First-principles data

Ta2AlC in R3m, neutral Ta_i defect, calculated in a cell of 28 atoms; r2SCAN meta-GGA; density of states within about 0.4 eV of the Fermi level: 0.338 states/eV per atom
Nb5WC3N3 in P3m1, B_N defect (site 2 of 3), 1-in-12 replacement; HSE06 hybrid DFT; density of states within about 0.4 eV of the Fermi level: 0.346 states/eV per atom
La3RuTe in C2/m, I_Te defect, 1-in-6 replacement; DFT (PBEsol); density of states within about 0.4 eV of the Fermi level: 0.737 states/eV per atom
BaFe2Al9 in P6/mmm; revTPSS; density of states within about 0.4 eV of the Fermi level: 0.589 states/eV per atom
Ta2NbIn2S6 in C2, Te substituting for S, 1 in 18; DFT (PBEsol); density of states within about 0.4 eV of the Fermi level: 0.277 states/eV per atom
CaPd3Au2 in P6/mmm; mBEEF; density of states within about 0.4 eV of the Fermi level: 0.552 states/eV per atom
BaAl2Ge2 in I4/mmm, Ga_Ge defect, 1-in-10 replacement; DFT (PBEsol); density of states within about 0.4 eV of the Fermi level: 0.295 states/eV per atom
TiNbGaAl in Pmmm, Zn_Al defect, 1-in-8 replacement; HSE06 hybrid DFT; density of states within about 0.4 eV of the Fermi level: 0.423 states/eV per atom
HfMn2Ga5 in C2/m, Zr substituting for Hf, 1 in 4; r2SCAN+rVV10; density of states within about 0.4 eV of the Fermi level: 0.342 states/eV per atom; spin polarisation near the Fermi level: -15.24 %; net spin moment of the cell: 24.01 μB; largest spin moment on one atom: 3.283 μB
NiAs-type AlAs in P63/mmc, Bi replacing Al, dopant: Bi, 6.25%; DFT-LDA; density of states within about 0.4 eV of the Fermi level: 0.259 states/eV per atom
Zn3Al2Si3N8 in Pm; HSE06 hybrid DFT; density of states within about 0.4 eV of the Fermi level: 0.074 states/eV per atom
ScIn2S4 in Imma, neutral V_In defect (4-fold site), calculated in a cell of 28 atoms; DFT-LDA; density of states within about 0.4 eV of the Fermi level: 0.190 states/eV per atom